First-principles data

Calculations on orthorhombic InO3Sc [Pmn2_1] with r2SCAN yield an In–neighbour distance averaged over the 7 closest atoms of 2.266 Å.

With r2SCAN, we obtain for triclinic BiInO8Ta2 [P-1] an In–neighbour distance averaged over the 7 closest atoms of 2.317 Å.